Simulation summary

Co₈GeSi₇ in Pm, No. 6
functional: DFT-PBEsol
average DOS within approximately ±0.4 eV of the Fermi level: 0.601 states/eV per atom
maximum spin magnetic moment on a single atom: 0.000 μ_B

TiO2(B) in C2/m
functional: optB88-vdW
directionally averaged hole effective mass (harmonic mean): 3.661 m_0
experiment: TiO2 (anatase, I41/amd): hole mass = 0.8 m_e (298 K)

NbRuO4 in Cmmm, +0.5% biaxial strain in the (010) plane
functional: DFT-r2SCAN
d_max from O to its first coordination shell: 2.030 Å
ε_zz (z normal to the (010) plane): -0.230 %

Sn₂Ga in Fm3̄m, No. 225
functional: DFT-PBEsol
mass per unit volume: 6.507 g/cm3
average nearest-neighbor distance ⟨d_NN⟩: 2.942 Å
cell parameter a: 6.793 Å
average distance from the Ga site to its 8 nearest neighbors: 2.942 Å

NiPtPd in P3m1, No. 156
functional: DFT-PBEsol
mass per unit volume: 14.73 g/cm3
average nearest-neighbor distance ⟨d_NN⟩: 2.574 Å
cell parameter a: 2.699 Å
unit-cell parameter c: 6.437 Å
average distance from the Pd site to its 12 nearest neighbors: 2.694 Å

WTiO₅ in Amm2, No. 38, -0.8% uniaxial strain along [010]
functional: MACE-MPA-0 (machine-learned potential)
V/N: 13.5 A^3/atom

InAu₂ in P6₃/mmc, No. 194
functional: MS2
average DOS within approximately ±0.2 eV of the Fermi level: 0.239 states/eV per atom

LaSi2 in P4332
functional: rVV10
V/N: 22.7 A^3/atom

Th₂N₂BrCl in P2₁/m, No. 11, +3% biaxial strain in the (001) plane
functional: PBE0
calculated band gap: 4.56 eV

GaAgSeTe in Cm, No. 8
functional: rev-vdW-DF2
average distance from the Ag site to its 4 nearest neighbors: 2.766 Å

cuprite copper(I) oxide
functional: DFT-r2SCAN
calculated minimum vertical band gap: 0.766 eV
experiment: band gap = 2.2 eV (0 K)

Ta3Nb3Pb2 in R32, -1.2% biaxial strain in the (0001) plane
functional: PET-OMAD-S (machine-learned potential)
energy difference ΔE with respect to the unstrained lattice: 2.300 meV per atom
mean in-plane stress (negative in compression): -1.740 GPa